Within ωB97M-V//r2SCAN+rVV10, atomic N adsorbed on AlN(10-10), with one OH on each top Al and one H on each top N (adsorbate surface density 1.08 × 10¹⁸ m⁻²) (remark: not checked against measurements; the surface is metastable, as it has a lower form; a bond of the surface opens) is found to have an energy of adsorption, negative when adsorption is favorable of -1.66 eV and an Ead referenced to 0.5 N2 of 3.35 eV.
Within optB88-vdW//rev-vdW-DF2, Al(N(CH3)2)3 adsorbed on Al-terminated RuAl(100) precovered with 1.9 chd per nm² (1.61 nm² cell, chd: 1,3-cyclohexadiene) (remark: the same calculation in rev-vdW-DF2 missed its lab check on clean surfaces) is found to have an Ead (negative = bound) of -1.59 eV and an adsorption energy difference from the bare surface (positive if weaker) of 1.47 eV.
Ta(CH3)3Cl2 adsorbed on Si-terminated TaSi2(10-12) precovered with 6.5 CH3 per nm² (1.53 nm² cell) was studied in rev-vdW-DF2 (remark: this method missed its lab check on clean surfaces; the surface itself rearranges), where its Ead (negative = bound) equals -0.47 eV.
Within optB88-vdW//rev-vdW-DF2, MoOCl3 adsorbed on Si-terminated Mo3Si(110) with 17.7 × 10¹⁴ atoms/cm² of predeposited Si (supercell area of 1.35 nm²) (remark: the same calculation in rev-vdW-DF2 missed its lab check on clean surfaces; the surface itself rearranges; an adsorbed state may be short-lived; the search may have missed a lower arrangement of the layer) is found to have an Ead (negative = bound) of -2.83 eV and an adsorption energy difference from the bare surface (positive if weaker) of 0.35 eV.
Within RPBE-D3//r2SCAN+rVV10, SiMe2(NMe2)2 adsorbed on hydroxylated β-Ga2O3(010), with 5.8 terminal OH and 5.8 bridging OH per nm² (adsorbed without dissociation, 0.73/nm²) (remark: not checked against measurements) is found to have an energy of adsorption, negative when adsorption is favorable of -0.96 eV.
adsorbed O3 on Cu(100) with a c(2×2) Cl overlayer at 0.5 ML coverage in four-fold hollow sites (adsorbed without dissociation, 0.99/nm²) was studied in rev-vdW-DF2 (remark: not checked against measurements; at best metastable, as a reacted form is lower in r2SCAN+rVV10; a bond of the surface opens), where its energy of adsorption, negative when adsorption is favorable equals -0.54 eV.
CoCp(CO)2 adsorbed on bare bixbyite In2O3(111) (adsorbed without dissociation, 0.56/nm²) was studied in RPBE-D3//r2SCAN+rVV10 (remark: not checked against measurements), where its energy of adsorption, negative when adsorption is favorable equals -0.95 eV.
Within rev-vdW-DF2, AlH2(dmap) adsorbed on Al-terminated Ni2Al3(10-11) (dmap: 1-dimethylamino-2-propoxide) (remark: this method missed its lab check) is found to have an Ead (negative = bound) of -2.55 eV and a ΔE_form, energy zero set by solid Al and CH4, H2O, NH3 and H2 gases of 1.18 eV.
Within r2SCAN+rVV10, SiH(NMe2)3 adsorbed on aminated monoclinic HfO2(001), with 3.8 bridging NH2 and 3.8 bridging OH per nm² (adsorbed without dissociation, 0.95/nm²) (remark: not checked against measurements; the surface is metastable, as it has a lower form) is found to have an energy of adsorption, negative when adsorption is favorable of -0.90 eV.
Ni(iPr-dad)2 adsorbed on Ni/Si-terminated NiSi(010) (axes b < a < c) (iPr-dad: 1,4-diisopropyl-1,4-diazabutadiene) was studied in optB88-vdW//rev-vdW-DF2 (remark: the same calculation in rev-vdW-DF2 missed its lab check), where its Ead (negative = bound) equals -3.40 eV and its formation energy ΔEf with respect to solid nickel and gaseous CH4, NH3 and H2 equals 12.01 eV.
CH3CH2CH3 on Rh(100) was studied in RPBE//rev-vdW-DF2 (remark: the same calculation in rev-vdW-DF2 missed its lab check), where its Ead (negative = bound) equals 0.28 eV and its energy of formation from CH4(g) and H2(g) equals 1.88 eV.
dicobalt hexacarbonyl tert-butylacetylene adsorbed on GaN(0001), with OH on three in four of the top Ga atoms and H2O on the rest (adsorbed without dissociation, 0.95/nm²) was studied in r2SCAN+rVV10 (remark: not checked against measurements; the slab has an unscreened polarization field; the surface is metastable, as it has a lower form), where its energy of adsorption, negative when adsorption is favorable equals -0.97 eV.
Within r2SCAN+rVV10//rev-vdW-DF2, CoCl2 adsorbed on Si-terminated CoSi2(111) precovered with 10.8 H per nm² (1.12 nm² cell) (remark: the same calculation in rev-vdW-DF2 missed its lab check on clean surfaces) is found to have an Ead (negative = bound) of -2.98 eV and an adsorption energy difference from the bare surface (positive if weaker) of 0.01 eV.
C2H6 adsorbed on α-cristobalite SiO2(101) with 4.9 F per nm² (coverage 0.61 per nm², intact) was studied in rev-vdW-DF2//r2SCAN+rVV10 (remark: not checked against measurements), where its energy of adsorption, negative when adsorption is favorable equals -0.20 eV.
Within HSE06-D3//r2SCAN+rVV10, C2H6 adsorbate on a clean wurtzite ZnO(10-10) slab (adsorbed without dissociation, 0.75/nm²) is found to have an energy of adsorption, negative when adsorption is favorable of -0.44 eV.
NO adsorbed on the Ru(0001) surface with 2.5 preadsorbed acetylacetonate ligands per nm² (1.59 nm² cell, acac: acetylacetonate) was studied in rev-vdW-DF2 (remark: this method missed its lab check on clean surfaces), where its Ead (negative = bound) equals -2.82 eV.
NH3 on (CH3)3CN-precovered Mo(321) (3.0 (CH3)3CN/nm²) (supercell area of 1.67 nm²) was studied in RPBE//rev-vdW-DF2 (remark: the same calculation in rev-vdW-DF2 missed its lab check on clean surfaces; the layer rearranges into a lower form than its reference; the search may have missed a lower arrangement of the layer), where its Ead (negative = bound) equals -0.30 eV.
AlMe2(OiPr) adsorbed on bare In0.5Ga0.5As(110) (adsorbed without dissociation, 0.51/nm²) was studied in HSE06-D3//r2SCAN+rVV10 (remark: the same calculation in r2SCAN+rVV10 missed its lab check; the alloy is an ordered stand-in; counts from the monomer, though the vapour can be largely dimers), where its energy of adsorption, negative when adsorption is favorable equals -2.02 eV.
Within RPBE//rev-vdW-DF2, HBr on the Mo/Si-terminated (110) surface of tetragonal MoSi2 (remark: the same calculation in rev-vdW-DF2 missed its lab check) is found to have an Ead (negative = bound) of -0.11 eV.
Within optB88-vdW//rev-vdW-DF2, the SiCl4/CoSi(100) adsorption system (Co/Si-terminated, 20.5 Co/nm² preadsorbed) (supercell area of 1.17 nm²) (remark: the same calculation in rev-vdW-DF2 missed its lab check on clean surfaces) is found to have an Ead (negative = bound) of -0.70 eV and an adsorption energy difference from the bare surface (positive if weaker) of 0.02 eV.
PH3 on Ge(111) terminated by one Cl atom per surface Ge atom (adsorbed without dissociation, 0.80/nm²) was studied in HSE06-D3//r2SCAN+rVV10 (remark: not checked against measurements), where its energy of adsorption, negative when adsorption is favorable equals -0.17 eV.
Within rev-vdW-DF2, Al(CH3)2Cl adsorbed on the Al-terminated Al3Ti(110) surface pre-covered by 6.4 I nm⁻² (supercell area of 1.4 nm²) (remark: this method missed its lab check on clean surfaces; the surface itself rearranges; the layer rearranges into a lower form than its reference; an adsorbed state may be short-lived) is found to have an Ead (negative = bound) of -0.52 eV.
Within rev-vdW-DF2, an O2 surface species on C54-TiSi2(131) with Si and Ti in the outermost layer (axis lengths a < b < c) (remark: this method missed its lab check; some starts fell apart, so it may be short-lived) is found to have an Ead (negative = bound) of -3.19 eV and an energy of formation from H2O(g) and H2(g) of 1.66 eV.
Within r2SCAN+rVV10, BCl3 on fluorinated α-Al2O3(1-102) with 8.2 nm⁻² terminal F and 8.2 nm⁻² bridging F (adsorbed without dissociation, 0.82/nm²) (remark: not checked against measurements; the surface is metastable, as it has a lower form; a bond of the surface opens) is found to have an energy of adsorption, negative when adsorption is favorable of -0.71 eV.